crystal; space group; system; functional; remark; result
monoclinic ZrO2; P21/c; Ca on Zr's site next to Ti on Zr's site, charge -1, spin 1/2, about C1 symmetry, nucleus: Ti with 6 O at 1.84 to 2.15 Å, part of the defect, 2.83 Å from the atom with the most spin; PBEsol on HSE06 geometries; "not checked against measurements; this charge is never the stable one"; quadrupole coupling eQVzz/h of ⁴⁷Ti -18.4 MHz
HfSiO4; I41/amd; B on Si's site next to Ti on Hf's site, charge 0, spin 1/2, about Cs symmetry, nucleus: Ti with 8 O at 1.98 to 2.28 Å, part of the defect, 2.03 Å from the atom with the most spin; PBEsol on HSE06 geometries; "not checked against measurements; a lower, rearranged state exists"; quadrupole coupling eQVzz/h of ⁴⁷Ti 34.2 MHz
tetragonal SrTiO3; -; cobalt dopant on a titanium site, charge -2, spin 3/2, about Ci symmetry, nucleus: Ti with 6 O at 1.82 to 2.05 Å, 3.85 Å from the atom with the most spin, mean of 2 alike; HSE06 hybrid DFT; "not checked against measurements; some of the distortion may be the host's own"; "quadrupole coupling eQVzz/h of ⁴⁷Ti -18.3 MHz; field-gradient asymmetry η 0.40"
4H-SiC; P6_3mc, No. 186; complex of silicon on the carbon site and a titanium dopant on a silicon site, 4H polytype, charge -1, spin 1/2, on the quasi-cubic site of C and the quasi-cubic site of Si, about Cs symmetry, nucleus: Ti with 4 C at 1.98 to 2.36 Å and 3 Si at 2.35 to 2.64 Å, part of the defect and with the most spin; PBEsol on HSE06 geometries; not checked against measurements; quadrupole coupling eQVzz/h of ⁴⁷Ti -7.90 MHz